DFT results

When a film, in (010) orientation, of TaMo (about 14 Å thick ({110} on the underlying cubic axes)) is calculated with DFT (PBE), the density of electronic states g(E) within roughly 0.2 eV on either side of the Fermi level is 0.764 states/eV per atom.
We ran r2SCAN meta-GGA on a (100)-oriented D022 niobium trialuminide surface (I4/mmm, #139) (5.8 Å film) and found that its surface energy is 2.18 J m-2.
When BaCaNb2O6 (P4/mmm) is calculated with MS2, the density of electronic states g(E) within roughly 0.4 eV on either side of the Fermi level is 0.245 states/eV per atom.
We ran DFT (PBE) on the (110) surface of zinc-blende ZnSe (F-43m) (6.0 Å film) and found that its valence band maximum below the vacuum level is 5.64 eV. Measurements on it find an ionisation energy of 6.82 eV ((110) face, photothreshold).
We ran rVV10 on an ultrathin sheet of monoclinic ordered GaSe₀.₇₅S₀.₂₅ (Cm, #8) (2 layers) (remark: doubtful) and found that its valence band maximum below the vacuum level is 5.57 eV.
When a neutral Se-on-Ag antisite in chalcopyrite AgInSe2 (I-42d) (32-atom cell, from the pure elements) is calculated with DFT-LDA (remark: doubtful: it includes the strain energy of another functional's geometry), the formation enthalpy is 1.58 eV.
When trigonal SnGe₂SeTe₂ (P3m1, #156) is calculated with PET-OMAD-S (machine-learned potential), the average volume per atom is 26.2 Å3/atom.
When a neutral sodium vacancy in hexagonal sodium bismuthide (P6₃/mmc, #194) (24-atom cell) is calculated with DFT-LDA, the computed electronic gap between occupied and empty levels is 0.000 eV.
When a fluorine-on-oxygen substitution (4-fold site) in tetragonal Sr₂RuHfO₆ (I4/m, #87) (16.7% F) is calculated with DFT-LDA, the lattice constant a is 5.600 Å, the unit cell dimension c is 8.036 Å, the average bond length at the dopant site (2 nearest neighbors) is 2.133 Å and the change in cell volume per atom is 1.975 %.
When a neutral scandium antisite on the tantalum site (site 2 of 2) in monoclinic YScTa₂O₈ (P2, #3) (24-atom cell, from the pure elements) is calculated with PET-OMat-S (machine-learned potential), the formation enthalpy is 3.97 eV.
When Sn4SiGe3O16 (Immm) is calculated with DFT (PBEsol), the average volume per atom is 10.6 Å3/atom.
We ran MACE-MPA-0 (machine-learned potential) on the (101) face of tetragonal Fe₂B (diiron boride) (I4/mcm, #140) (4.7 Å film) and found that its surface energy is 2.75 J m-2.